Simulation summary

With r²SCAN on r²SCAN+rVV10 geometries, we obtain for the reaction Si-O + H2 → Si-H + H-O of one molecule with one Si-O bond in glassy La2Si2O7 (for the bond with the lowest-lying transition state identified) (remark: barely checked against measurements; a learned potential made the glass; probably about 0.2 eV too low, to judge by coupled cluster on molecules; the search is unsure in glasses with a metal; the attacked bond doesn't fully break) a barrier height from the molecule's lowest-energy configuration adjacent to the bond of 1.31 eV.

Calculations on an In atom (neighbours O at 2.09, 2.12, 2.14 and 2.22 Å; H at 1.79 Å; nearest metal Zn at 3.03 Å; 1.79 Å from the defect) at an O vacancy with one H 2.5 Å away (charge -1; as H on metal; the missing O was bonded to 2 In, 1 Ga and 1 Zn; the metals nearest to the vacant site are In at 1.8 Å, In at 1.9 Å, Ga at 2.3 Å, Zn at 2.5 Å and Zn at 3.7 Å) in a-InGaZnO (In:Ga:Zn = 1:3:2) with r²SCAN ΔSCF (remark: not checked against measurements; a learned potential made the glass; metals trap two of the electrons, and in HSE06 such forms are almost never as stable as charge +1; without the cell's charged background, about 0.2 eV higher per unit of positive charge) yield an In 3d BE shift vs. mean In BE of the defect-free film of -0.27 eV.

Calculations on a Rh dopant on a Zn site in cubic MgZn7Se8 in No. 216 (chemically ordered alloy, 4b site, 4 Se neighbors, mean bond length 2.47 Å) with r²SCAN (remark: the spin is unsure) yield a number of unpaired electrons in the +2 charge state of 1, a number of unpaired electrons in the +1 charge state of 2, a number of unpaired electrons in the 0 charge state of 3, a number of unpaired electrons in the -1 charge state of 2, an on-site magnetic moment of Rh in the +2 charge state, integrated over the PAW sphere of 0.65 Bohr magnetons and an on-site magnetic moment of Rh in the +1 charge state, integrated over the PAW sphere of 1.28 Bohr magnetons.

With r²SCAN, we obtain for a Ga atom (bonded to 4 O; to 5 O without the defect; 2.47 Å from the defect) at an O vacancy holding one H (charge +1; as H on metal; the missing O was bonded to 2 Ga and 1 Zn; nearest metals Ga at 2.1 Å, Zn at 2.4 Å, Ga at 2.5 Å, Ga at 2.6 Å and Zn at 3.2 Å) in Ga-Zn-O in the amorphous phase (Ga:Zn at. ratio 2:1) (remark: not checked against measurements; a learned potential made the glass; without the cell's charged background, about 0.2 eV higher per unit of positive charge; with the core hole its sign may differ) an initial-state Ga 1s core-level binding energy shift relative to the Ga average in the defect-free film of 0.17 eV and an initial-state contribution to the Ga 1s binding energy shift, referenced to the same atom with no defect present of 0.42 eV.

Calculations on H-covered InP(110) at a coverage of 10.9 H atoms/nm², starting from the clean surface (1.47 nm² slab cell) with r²SCAN+rVV10 (remark: a rebuilt layer, which a real surface needn't reach) yield a mean Bader charge before modification of surface P bonded to 1 H of the added atoms of -0.85 e.

Calculations on reaction of aqueous NH2O⁻ with the SiH2(OH)–SbH2 cluster (Sb-doped Si model) breaking the Si–Sb bond (extra explicit waters: 3, etchant: 1 M, mechanism: associative) with PBE0-D3(BJ)/SMD//B3LYP-D4 (remark: this method missed its lab check; the change with temperature is unreliable) yield a common logarithm of the transition-state theory (TST) rate per bond per second in 1 molar etchant at 80 °C of 7.1.

Calculations on a Li dopant on a Ga site complexed with an O vacancy in β-Ga2O3 (charge -1, spin 1/2, on the O site with 3 Ga at a mean 1.91 Å and the Ga site with 6 O at a mean 2.00 Å, about C1 symmetry, nucleus: Ga with 3 O at 1.85 to 1.90 Å, with the most spin) with r²SCAN on HSE06 geometries (remark: this charge is never the stable one; the isotropic part lacks core polarization; in a test radical the isotropic part was over 25% off the all-electron value) yield a gallium-69 contact hyperfine constant of 3021 MHz and a b(⁶⁹Ga) (axial hf term, A∥ = a + 2b) of 84.2 MHz.

With r²SCAN, we obtain for a Ga atom (bonded to 4 O; 3.80 Å from the defect) at interstitial H (charge -1; as H on metal; nearest metals Ga at 1.7 Å, Zn at 1.9 Å, Ga at 2.5 Å, Ga at 2.6 Å and Ga at 3.2 Å) in amorphous In-Ga-Zn oxide (In:Ga:Zn = 1:4:1) (remark: such values missed their lab check; a learned potential made the glass; usually not the lowest form at this charge) a C_Q (e²qQ/h) of ⁷¹Ga of 17.2 MHz and an electric-field-gradient (EFG) asymmetry η of 0.06.

Calculations on Hf0.5Zr0.5O2 (polar orthorhombic, Pca2_1) co-doped with Gd on 6.25% and Si on 3.12% of cation sites, with charge-compensating vacancies on 1.56% of the O sublattice (at zero stress, single quasirandom Zr15Hf14Gd2SiO63 supercell without domain walls, tensor axes: 1 long axis, 3 along P (P = 0 in fluorite)) with r²SCAN+rVV10 (remark: not checked against measurements) yield a piezoelectric coefficient e33 of -0.76 C/m², a piezoelectric coefficient e31 of -0.81 C/m², a piezoelectric coefficient e32 of -1.07 C/m², a piezoelectric coefficient e15 of 0.07 C/m² and a piezoelectric coefficient e24 of 0.81 C/m².

Calculations on a Zn atom (bonded to 4 O; 3.76 Å from the defect) at interstitial H (charge -1; as H on metal; nearest metals In at 1.8 Å, In at 1.9 Å, Zn at 3.0 Å, In at 3.2 Å and Ga at 3.2 Å) in a-InGaZnO (In:Ga:Zn = 3:2:1) with r²SCAN (remark: not checked against measurements; a learned potential made the glass; usually not the lowest form at this charge; includes a lasting rearrangement of the glass; without the cell's charged background, about 0.2 eV higher per unit of positive charge; with the core hole its sign may differ) yield an initial-state Zn 1s core-level binding energy shift relative to the Zn average in the defect-free film of 0.23 eV and an initial-state contribution to the Zn 1s binding energy shift, referenced to the same atom with no defect present of -0.14 eV.

Calculations on a stepped V(110) surface with a single Ru adatom at a close-packed step with transition-state theory on r²SCAN+rVV10 with PBEsol's prefactor (remark: this method missed its lab check on barriers) yield a hop-over (roll-over) step-descent rate per path at 25 °C of 6.4e-20 s⁻¹, a hop-over (roll-over) step-descent rate per path at 100 °C of 1.3e-13 s⁻¹, a hop-over (roll-over) step-descent rate per path at 250 °C of 2.1e-06 s⁻¹ and a hop-over (roll-over) step-descent rate per path at 400 °C of 0.021 s⁻¹.

Calculations on an extra In atom in amorphous SiOₓ with x = 1.75 (q = +1, mean over supercells) with r²SCAN+rVV10 on r²SCAN geometries (remark: not checked against measurements; the glass is a bond-switching model) yield an activation barrier for moving 10 Å from the ground-state site of 1.10 eV.

Calculations on N2 on O-precovered Ru(0001) (9.8 O/nm²) (slab cell with a surface area of 1.02 nm²) with optB88-vdW//rev-vdW-DF2 (remark: the same calculation in rev-vdW-DF2 missed its lab check on clean surfaces) yield an adsorption energy (negative values indicate binding) of -0.56 eV and an adsorption energy difference from the bare surface (positive if weaker) of 0.17 eV.

Calculations on the aqueous conversion of [Zr(C2H4NO2)(OH)2(H2O)3]⁺ (capped trigonal prismatic, singlet, ligand bound by 1 amine N and 1 carboxyl O) to [Zr(C2H5NO2)(OH)3(H2O)2]⁺ (octahedral, singlet, ligand bound by 1 carboxyl O, protonated at amine N) (balanced by liquid water; ligand, in any protonation state: glycinate) with ωB97M-V/SMD//B3LYP-D4 with 12 explicit outer waters and a learned potential's vibrations (remark: not checked against measurements; unsure by about 10 kJ/mol) yield a ΔG°(25 °C) of 50.0 kJ/mol.

With RPBE//rev-vdW-DF2, we obtain for BH2 adsorbate on Rh(111) with a preadsorbed Me-amd density of 2.5 nm⁻² (1.57 nm² cell, Me-amd: N,N'-dimethylacetamidinate) (remark: the same calculation in rev-vdW-DF2 missed its lab check on clean surfaces) a formation energy relative to BH3(g) and H2(g) of -1.71 eV.

With RPBE//rev-vdW-DF2, we obtain for SiH2I2 adsorbed on Si-terminated Mo5Si3(110) (remark: the same calculation in rev-vdW-DF2 missed its lab check on binding energies; some starts fell apart, so it may be short-lived) a harmonic Gibbs free energy of adsorption at 10 Pa and 200 °C of 0.84 eV, a harmonic Gibbs free energy of adsorption at 10 Pa and 300 °C of 1.11 eV and a harmonic Gibbs free energy of adsorption at 10 Pa and 400 °C of 1.38 eV.

Calculations on the oxidation of the Si–Ge bond in SiGe (modeled by the cluster Si(GeH3)3-GeH3) by H2O2 combined with NH3 in aqueous solution (multi-step oxidation pathway, 3 extra explicit waters, 1 mol L⁻¹ pre-associated etchant) with B3LYP-D4/C-PCM (remark: this method missed its lab check; ωB97M-V's barriers for Ge and SiGe are far above those from measured etch rates) yield a Gibbs energy change at 25 °C on going from the structure at the foot of the ωB97M-V barrier to the one at its top of 94.1 kJ/mol.

Calculations on gaseous SiMe(NH2)2 (name: diamido(methyl)silicon) with G0W0@ωB97X-D3(BJ)//ωB97X-D3(BJ) (remark: not checked against measurements) yield an EB of occupied level 7 (numbered from the HOMO, degenerate levels grouped) of 12.2 eV, an EB of occupied level 8 (numbered from the HOMO, degenerate levels grouped) of 13.7 eV, an EB of occupied level 9 (numbered from the HOMO, degenerate levels grouped) of 14.1 eV, an EB of occupied level 10 (numbered from the HOMO, degenerate levels grouped) of 14.5 eV, an EB of occupied level 11 (numbered from the HOMO, degenerate levels grouped) of 16.6 eV and an EB of occupied level 12 (numbered from the HOMO, degenerate levels grouped) of 16.8 eV.

With r²SCAN on HSE06 geometries, we obtain for an Al dopant on a Zr site complexed with a W dopant on a Hf site in HfZrO4 in No. 7 (polar orthorhombic phase, Hf and Zr in alternate (001) planes, charge +2, spin 1/2, about C1 symmetry, nucleus: O with 1 W at 1.97 Å and 2 Zr at 2.09 to 2.39 Å, 2.7 Å from the atom with the most spin) a ¹⁷O CQ of -3.29 MHz and an atomic spin population (Voronoi partitioning) of 0.049 electrons.

With r²SCAN, we obtain for a near-interface Si dangling bond (3 × N back bonds) with NH2 added, Si3N4 on polar GaN faces (interface 2 between GaN (N face, (000-1)) and amorphous Si3N4, 1.0 Å into the Si3N4) (remark: one site in one model; shallow levels aren't counted; a lower structure may be missing; the carrier is trapped on other atoms nearby) a preferred charge state in the p-type limit (Fermi level at the GaN VBM) of 1 e and a charge state with the lowest formation energy for EF at the CBM of GaN of 0.00 e.

With HSE, we obtain for a Mo dopant on a Sr site in cubic SrTiO3 (remark: less sure for a partly filled d or f shell; the host's gap is unsure) a (2+/+) defect level above the top of the valence band of 2.81 eV and a (2+/+) defect level below the bottom of the conduction band of 0.52 eV.

Calculations on magnesium interfacial diffusion at the coincidence-lattice interface of Rh(111) against O-terminated SiO2 α-quartz (0001) (13:4 coincidence cell, rotation angle 13.9°, SiO2 strained by -1.5% and -1.5%) with GGA-PBEsol (remark: the same calculation in r2SCAN missed its lab check; an idealized interface; a lower state lies just beyond the searched zone) yield an E(substitutional Mg) − E(most stable Mg state there) of 0.00 eV.

Calculations on interstitial H in amorphous In-Ge oxide (In:Ge = 5:1) (155-atom sample no. 1) with HSE06 + transition-state theory with r²SCAN prefactors (remark: a learned potential made the glass; the activation energy is too high, to judge by measurements on In-Ga-Zn oxides) yield an Ea from an Arrhenius fit of the defect diffusivity over 100–400 °C, charge state +1 of 0.77 eV and a log D0 (base 10, D0 in cm²/s) from the Arrhenius relation D = D0 exp(-Ea/kT), q = +1, 100 to 400 °C of -2.2.

With PBEsol ΔSCF on HSE06 geometries, we obtain for an O atom (bonded to 2 Si at 1.66 to 1.67 Å and 1 La at 2.71 Å; 2.5 Å from the defect's centre; at the SiO2/HfO2 interface nearest the channel's upper face) at an O vacancy with added F (charge +1; at the SiO2/HfO2 interface nearest the channel's upper face) in a stack of HfO2/SiO2 (La-doped) on Si(001) (remark: atoms' shifts narrowly missed their lab check; one small model of the interface; a final state kept from drawing electrons into an empty level) an O 1s XPS peak shift on the binding-energy scale, measured from the mean position inside the defect-free amorphous SiO2 covering the top of the channel of 0.87 eV, an initial-state component of the O 1s BE shift with respect to the mean line in the undefected amorphous SiO2 on the channel's upper face of 1.06 eV and a final-state contribution to the O 1s core-level shift, referenced to the mean line in the defect-free amorphous SiO2 on the channel's upper face of -0.19 eV.